Simulation summary

Within PBEsol+D3, the (11-20) surface of wurtzite GaSb (space group P63mc) (4.3 Å film) (remark: doubtful: it includes the strain energy of another functional's geometry) is found to have a surface energy per unit area of 0.6 J m-2.
Within WC, Ge_C (next to 6 Ta) in TiTa3Al2C2 (space group P3m1, no. 156) (1 of 8 replaced) (remark: doubtful: it includes the strain energy of another functional's geometry) is found to have a ΔE_sub of 5.2 eV.
Within PET-OMat-S (machine-learned potential), ordered In0.5Ga0.5Te (space group R-3m, no. 166) is found to have an enthalpy of formation of -0.3 eV per atom.
ordered Sn1.5Ge1.5N4 (space group P-6, no. 174) was studied in r2SCAN meta-GGA, where its computed largest energy gap near the Fermi level equals 1.159 eV and its computed gap between the highest occupied and lowest unoccupied levels equals 1.159 eV.
Within DFT (PBE), Pb3Cd2Te5 (space group C2/m, no. 12) is found to have a cell volume per atom of 33 Å3/atom.
InGa2Al3P6 (space group P31m, no. 157) was studied in DFT (PBE), where its cell volume per atom equals 22 Å3/atom.
Within DFT (PBEsol), the TiNbGe4(110) surface (space group F222, no. 22) (film thickness 4.3 Å) is found to have an electronic DOS in a window of about ±0.2 eV centered on the Fermi energy of 0.582 states/eV per atom.
Neutral V_W in TiWN2 (space group Pmm2, no. 25) (32-atom cell, chemical potentials of the pure elements) was studied in DFT (PBEsol), where its E_f equals 2.4 eV.
Be3ZnSTeSe2 (space group Cm, no. 8) was studied in PW91, where its computed band gap equals 1.8 eV.
the CrNb2CN2(001) surface (space group Immm, no. 71) (film thickness 9.2 Å) was studied in DFT (PBEsol), where its magnetization M equals 0.4 Bohr magnetons per atom.
Within PET-OMat-S (machine-learned potential), the CoFe(010) surface (space group Cmmm, no. 65) (film thickness 15.9 Å) is found to have a surface energy per unit area of 2.3 J m-2.
the ordered In0.5Ga0.5N(11-20) surface (space group P3m1, no. 156) (film thickness 5.0 Å) was studied in PBE+D3(BJ), where its CBM depth below vacuum equals 4.5 eV.